{"formula": "TiO2 (rutile)", "case": "(101) film strained 50% of the way to the lattice of RhO2, space group P21/c, the ideal rutile cell's axes", "xc": "PBEsol", "remark": "the same calculation in PBEsol on the r2SCAN+rVV10 structure missed its lab check", "ε∞,aa": 7.46, "high-frequency dielectric constant along b": 7.35, "optical-frequency dielectric constant for E ∥ c": 8.81}
{"formula": "CH3CCH2* dissociation to CH2CCH2* + H* on the NiSi(111) surface exposing both Ni and Si", "xc": "harmonic transition-state theory on RPBE//rev-vdW-DF2", "log₁₀ of the forward rate constant kf (s⁻¹) at 200 °C": -3.0, "log₁₀ of the forward rate constant kf (s⁻¹) at 300 °C": -0.2, "log₁₀ of the forward rate constant kf (s⁻¹) at 400 °C": 1.8, "log10 of the site-normalized backward rate constant in s⁻¹ at unit coverages, 300 °C": 2.4}
{"formula": "amorphous InGaZnO4 with 6.9 OH groups/nm²", "case": "surface Ga atom (bonded to 3 O, and to Cl of the adsorbate; 1.3 Å below the adsorbate-free surface's top heavy atom) beside reacted Si2Cl6 (split into Cl5Si2 (on O) and Cl (on Ga)), coverage 0.86 per nm²", "xc": "HSE06 ΔSCF on r2SCAN+rVV10 geometries", "remark": "its lab check passed, but had no case like this; one small patch, and a learned potential made the glass; the surface is metastable, as it has a lower form; other products may be lower", "ΔBE(Ga 2p3/2) vs. the substrate peak [eV]": 0.76}
{"formula": "orthorhombic (Pca2_1) Hf0.5Zr0.5O2(001) ferroelectric capacitor with Ti-terminated TiN(111) electrodes at zero bias", "case": "8 cation planes thick, ordered alloy, rock-salt TiN strained to fit the film, abrupt single-domain model, polarization counted from cubic fluorite, with 1/2 N added for each outermost cation at its top interface, polarized toward the top interface", "xc": "r2SCAN+rVV10", "remark": "not checked against measurements; a band edge is near the Fermi level in r2SCAN+rVV10, so carriers may spill into the film; the reference film became distorted at an interface", "shift in the top-electrode electron injection barrier, referenced to the stoichiometric interface [eV]": -0.22}
{"formula": "gaseous SiCl(NMe2)2", "case": "name: chlorobis(dimethylamido)silicon", "xc": "B2GP-PLYP-D3(BJ)//ωB97X-D3(BJ)", "remark": "not checked against measurements", "IE_v [eV]": 7.10, "adiabatic ionisation potential (AIP) [eV]": 5.70, "E(neutral) − E(anion) with both at the neutral equilibrium geometry [eV]": 0.59, "EA (adiabatic) [eV]": 1.54, "vertical electron detachment energy of the anion [eV]": 2.28}
{"formula": "amorphous indium gallium zinc oxide with an atomic ratio of In:Ga:Zn = 1:2:1", "case": "In atom (with a share of the trapped electrons; neighbours O at 2.07, 2.15 and 2.27 Å; nearest metal Ga at 2.70 Å; 2.58 Å from the defect) at interstitial H (charge -1; as a hydroxyl; nearest metals In at 2.6 Å, Ga at 2.6 Å, In at 2.6 Å, Ga at 2.9 Å and Ga at 3.3 Å)", "xc": "HSE06 on r2SCAN geometries", "remark": "such values missed their lab check, which had only other elements; a learned potential made the glass; metals trap two of the electrons, and in HSE06 such forms are almost never as stable as charge +1; includes a lasting rearrangement of the glass", "¹¹⁵In C_Q [MHz]": -478, "quadrupolar asymmetry": 0.48}
{"formula": "Pt(111)/wz-Zn0.67Mg0.33O(0001)/Pt(111) heterostructure under short-circuit conditions", "case": "8 cation planes thick, ordered alloy with zigzag chains of the rarer cation, fcc Pt strained to fit the film, abrupt single-domain model", "xc": "PBEsol with a finer k-mesh on r2SCAN+rVV10 geometries", "remark": "the same calculation in r2SCAN+rVV10 missed its lab check; a band edge may be pinned at the Fermi level; includes any change in the interface's bonding", "ΔΦB for electrons (P away from electrode − P toward electrode) [eV]": -0.56}
{"formula": "Σ29 (520)[001] symmetric tilt grain boundary in bcc W", "xc": "r²SCAN", "remark": "this method missed its lab check", "grain-boundary energy, γGB [J m⁻²]": 2.830, "grain boundary expansion (excess volume per unit area) [Å]": 0.36}
{"formula": "clean (111) surface of copper", "case": "reaction AlMe3 → AlMe2* + Me* (AlMe3 = trimethylaluminium) at a full inhibitor layer of butanethiol (bound by BuSH → C4H9S* + ½ H2; 6.1 per nm²), less one molecule per cell,, 1.48 nm² cell, gas at 10 Pa", "xc": "transition-state theory on rev-vdW-DF2//r2SCAN+rVV10", "remark": "not checked against measurements; from a constrained structure, not a true saddle; the top may be a constrained point on the way into the layer; with estimated vibrations", "log10(k/s⁻¹) from the adsorbed state at 250 °C": 7.9}
{"formula": "GeH(SiH3)F-H + HF (Ge-H cleavage in water, SiGe cluster model)", "case": "3 further explicit waters, etchant at 1 mol/L, associative path", "xc": "r2SCAN-D4/SMD//B3LYP-D4", "remark": "this method missed its lab check", "ΔG of the reactant complex vs. separated reactants (25 °C) [kJ/mol]": 22.1, "ΔG of the adduct intermediate with respect to the separate reactants at 25 °C [kJ/mol]": 33.6, "Gibbs free energy of TS2 (Ge–H cleavage and 2 H transfers) relative to the separated reactants at 25 °C [kJ/mol]": 102.8, "G(product complex) − G(separated reactants) at 25 °C [kJ/mol]": -3.6}
{"formula": "acetylacetone (enol) adsorbed on Si(100)-(2×1), with one F on each dimer atom", "case": "coverage 0.85 per nm², intact", "xc": "rev-vdW-DF2//r2SCAN+rVV10", "remark": "not checked against measurements", "electronic adsorption energy ΔE_ads, exothermic negative [eV]": -0.63}
{"formula": "monoclinic HfO2", "sg": "P21/c", "case": "S on O's site, on the O site with 3 Hf neighbours at a mean 2.08 Å, net spin 0 μB at charge 0 and 1 μB at charge -1", "xc": "DD-r2SCAN", "remark": "from an extrapolated curve; such values missed their lab check", "reorganisation energy λ for q = -1, starting at the q = 0 equilibrium geometry [eV]": 0.77, "HR factor, q = -1, starting at the q = 0 geometry": 21}
{"formula": "bixbyite In2O3", "sg": "Ia-3", "case": "S on O's site, net spin 1 μB at charge +1 and 0 μB at charge 0", "xc": "HSE06 + one-dimensional multiphonon theory", "remark": "one charge is never the lowest (negative U); the host also self-traps holes; from an extrapolated curve; such values missed their lab check badly, and real capture can be far faster", "σp(T = 300 K) for direct multiphonon capture of a hole at a defect of charge 0 [cm²]": 2.2e-15, "σp(T = 150 K) for direct multiphonon capture of a hole at a defect of charge 0 [cm²]": 2.9e-15, "σp(T = 450 K) for direct multiphonon capture of a hole at a defect of charge 0 [cm²]": 1.8e-15, "hole trapping coefficient at 300 K via direct multiphonon emission, trap charge state 0 prior to capture [cm³/s]": 1.1e-08, "Ea of the hole-capture cross-section σp(T) around 300 K (initial charge state q = 0) [eV]": -0.01}
{"formula": "H-transfer step from adsorbed CHCCHCCHCHO to the Ru(0001) surface, CHCCHCCHCHO* → CHCCHCCHCO* + H*", "xc": "optB88-vdW//rev-vdW-DF2", "remark": "not checked against measurements", "reaction energy E_rxn, non-interacting separate adsorbates [eV]": -0.44}
{"formula": "H atom transfer from adsorbed HCO to the Al-terminated RuAl(100) surface, leaving CO*", "xc": "rev-vdW-DF2", "remark": "not checked against measurements", "reaction energy E_rxn, non-interacting separate adsorbates [eV]": 0.49}
{"formula": "rhodium (Rh)", "sg": "Fm-3m, no. 225", "case": "impurity-diffusion jump of one tungsten atom into a neighboring rhodium vacancy, 2.69 Å jump with fractional vector 0, 0.5, 0.5", "xc": "r2SCAN + a wind-force scattering model", "remark": "this method missed its lab check; its sign is often wrong in transition metals", "electromigration wind-force coefficient K, Z*_wind × ρ, with j parallel to the jump vector (negative = force in the direction of electron flow) [μΩ·cm]": 122}